HfO$_4$Sn (No. 11) by PBEsol (remark: doubtful: it relaxed to a cell whose proportions differ from the given one's by over 8%) -> V/N 11.4 Å3/atom